Calculated properties

formula; system; theory; remark; decadic logarithm of the reaction rate constant in cm³ per molecule per second at 100 °C in the high-pressure limit; decadic logarithm of the reaction rate constant in cm³ per molecule per second at 200 °C in the high-pressure limit; decadic logarithm of the reaction rate constant in cm³ per molecule per second at 300 °C in the high-pressure limit; decadic logarithm of the reaction rate constant in cm³ per molecule per second at 400 °C in the high-pressure limit
gas-phase conversion of GeH4 to GeH3OOH via protonolysis by H2O2 with release of H2; -; transition-state theory with Eckart tunneling on PBE0-D3(BJ)//ωB97X-D3(BJ); the same calculation in ωB97M-V missed its lab check on rates; -35.5; -30.7; -27.5; -25.2
the gas-phase ligand exchange Mo(CH2CHCH2)Cp(CO)2 + SiH(CH3)3 → MoHCp(CO)2 + Si(CH2CHCH2)(CH3)3; -; transition-state theory with Eckart tunneling on PBE0-D3(BJ)//ωB97X-D3(BJ); not checked against measurements; -39.9; -34.8; -31.4; -29.0
gas-phase conversion of Pt(CH3)2(CO)2 to Pt(CH3)I(CO)2 via protonolysis by HI with release of CH4; -; transition-state theory with Eckart tunneling on ωB97M-V//ωB97X-D3(BJ); this method missed its lab check on rates; -22.8; -20.9; -19.6; -18.7
oxidative addition Ru(CO)3(g) + GeH4(g) → RuH(GeH3)(CO)3(g); -; transition-state theory with Eckart tunneling on CCSD(T)//ωB97X-D3(BJ); "the same calculation in ωB97M-V missed its lab check on rates; in ωB97M-V at 300 °C it's limited by collisions, so only an upper bound; overstated, as the saddle lies below the reactants; may be far slower at low pressure; its basis overbinds saddles with such heavy atoms, so the barrier is probably too low"; -9.5; -9.5; -9.4; -9.4
bimolecular gas-phase addition step HF + MoO2Cl2 → MoO(OH)Cl2F; -; transition-state theory with Eckart tunneling on CCSD(T)//ωB97X-D3(BJ); "not checked against measurements; may be far slower at low pressure; its basis overbinds saddles with such heavy atoms, so the barrier is probably too low"; -23.2; -21.1; -19.7; -18.7
gas-phase ligand exchange Mo((CH3)3CN)2Cl2 + AlH3 → MoH((CH3)3CN)2Cl + AlH2Cl; -; transition-state theory with Eckart tunneling on r2SCAN-D4//ωB97X-D3(BJ); "not checked against measurements; in ωB97M-V at 300 °C it's limited by collisions, so only an upper bound; overstated, as the saddle lies below the reactants; the pair may be trapped as a complex"; -9.4; -9.3; -9.3; -9.2
gas-phase conversion of SiH2Cl2 to SiHCl2OCH2CH3 via protonolysis by CH3CH2OH with release of H2; -; transition-state theory with Eckart tunneling on PBE0-D3(BJ)//ωB97X-D3(BJ); the same calculation in ωB97M-V missed its lab check on rates; -28.2; -25.5; -23.7; -22.4
exchange reaction TiBr4(g) + TiCl4(g) → TiBr3Cl(g) + TiBrCl3(g); -; transition-state theory with Eckart tunneling on r2SCAN-D4//ωB97X-D3(BJ); not checked against measurements; -17.8; -17.2; -16.8; -16.5
gas-phase protolysis NbH3Cp2 + CH3OH → NbH2(CH3O)Cp2 + H2; -; transition-state theory with Eckart tunneling on PBE0-D3(BJ)//ωB97X-D3(BJ); the same calculation in ωB97M-V missed its lab check on rates; -35.5; -31.0; -28.0; -25.9
gas-phase conversion of WOF3I to WOF2I2 via protonolysis by HI with release of HF; -; transition-state theory with Eckart tunneling on CCSD(T)//ωB97X-D3(BJ); "the same calculation in ωB97M-V missed its lab check on rates; its basis overbinds saddles with such heavy atoms, so the barrier is probably too low"; -20.5; -19.2; -18.2; -17.6
gas-phase Rh(Me-amd)(CO)2 + PH3 → Rh(PH2)(CO)2 + HMe-amd; HMe-amd: N,N'-dimethylacetamidine, Me-amd: N,N'-dimethylacetamidinate; transition-state theory with Eckart tunneling on PW6B95-D3(BJ)//ωB97X-D3(BJ); the same calculation in ωB97M-V missed its lab check on rates; -19.6; -18.4; -17.6; -17.0
gas-phase reaction of Ti(CH3CH(CH3)O)4 with HCl to form Ti(CH3CH(CH3)O)3Cl and CH3CH(CH3)OH; -; transition-state theory with Eckart tunneling on PBE0-D3(BJ)//ωB97X-D3(BJ); "the same calculation in ωB97M-V missed its lab check on rates; overstated, as the saddle lies below the reactants"; -9.6; -10.1; -10.7; -11.1
gas-phase conversion of SiHI2OCH3 to SiI2(OCH3)2 via protonolysis by CH3OH with release of H2; -; transition-state theory with Eckart tunneling on r2SCAN-D4//ωB97X-D3(BJ); the same calculation in ωB97M-V missed its lab check on rates; -27.6; -25.0; -23.3; -22.0
the gas-phase oxidative addition MoHCp(CO)2 + CH3OH → MoH2(CH3O)Cp(CO)2; -; transition-state theory with Eckart tunneling on r2SCAN-D4//ωB97X-D3(BJ); "the same calculation in ωB97M-V missed its lab check on rates; may be far slower at low pressure"; -13.9; -14.1; -14.1; -14.2
gas-phase abstraction Si(CH3)3(N(CH3)2) + CF3 → Si(CH2)(CH3)2(N(CH3)2) + CHF3; -; transition-state theory with Eckart tunneling on ωB97M-V//ωB97X-D3(BJ); -; -17.8; -17.2; -16.7; -16.4
gas-phase conversion of MoOCl3 to MoO(HCOO)Cl2 via protonolysis by HCOOH with release of HCl; -; transition-state theory with Eckart tunneling on PW6B95-D3(BJ)//ωB97X-D3(BJ); "the same calculation in ωB97M-V missed its lab check on rates; overstated, as the saddle lies below the reactants"; -15.6; -15.5; -15.4; -15.3
gas-phase silylation Ru(C2H5)Cp(CO)2 + SiH2Cl2 → Ru(SiHCl2)Cp(CO)2 + C2H6; -; transition-state theory with Eckart tunneling on PBE0-D3(BJ)//ωB97X-D3(BJ); "not checked against measurements; part of the path wasn't followed, so the barrier may be higher; a lower saddle may exist"; -36.9; -32.4; -29.4; -27.3
gas-phase protolysis ScCp2Cl + HCOOH → Sc(HCOO)CpCl + CpH; -; transition-state theory with Eckart tunneling on PBE0-D3(BJ)//ωB97X-D3(BJ); "the same calculation in ωB97M-V missed its lab check on rates; overstated, as the saddle lies below the reactants"; -13.2; -13.7; -14.0; -14.1
gas-phase oxidative addition Rh(C2H4)2(acac) + N2H4 → Rh(C2H4)2(acac)(NH2)2; acac: acetylacetonate; transition-state theory with Eckart tunneling on PW6B95-D3(BJ)//ωB97X-D3(BJ); "the same calculation in ωB97M-V missed its lab check on rates; spin-contaminated; may be far slower at low pressure"; -42.3; -36.3; -32.4; -29.6
gas-phase conversion of TaCl2F3 to TaCl3F2 via protonolysis by HCl with release of HF; -; transition-state theory with Eckart tunneling on PBE0-D3(BJ)//ωB97X-D3(BJ); the same calculation in ωB97M-V missed its lab check on rates; -16.2; -15.6; -15.2; -14.9
gas-phase ligand exchange Pt(acac)2 + Al(CH3)2Cl → Pt(acac)Cl + Al(acac)(CH3)2; acac: acetylacetonate; transition-state theory with Eckart tunneling on PBE0-D3(BJ)//ωB97X-D3(BJ); "not checked against measurements; overstated, as the saddle lies below the reactants; the pair may be trapped as a complex"; -14.9; -15.1; -15.1; -15.1
the gas-phase ligand exchange MoO2I2 + Al(C2H5)3 → MoO2(C2H5)I + Al(C2H5)2I; -; transition-state theory with Eckart tunneling on PBE0-D3(BJ)//ωB97X-D3(BJ); "not checked against measurements; overstated, as the saddle lies below the reactants"; -10.8; -12.0; -12.8; -13.3
gas-phase oxidative addition Rh(EtCp)(CO) + CH4 → RhH(EtCp)(CH3)(CO); -; transition-state theory with Eckart tunneling on ωB97M-V//ωB97X-D3(BJ); "this method missed its lab check on rates; overstated, as the saddle lies below the reactants; may be far slower at low pressure"; -10.6; -11.1; -11.4; -11.6
gas-phase conversion of SiF4 to PH2SiF3 via protonolysis by PH3 with release of HF; -; transition-state theory with Eckart tunneling on r2SCAN-D4//ωB97X-D3(BJ); the same calculation in ωB97M-V missed its lab check on rates; -43.0; -36.7; -32.5; -29.5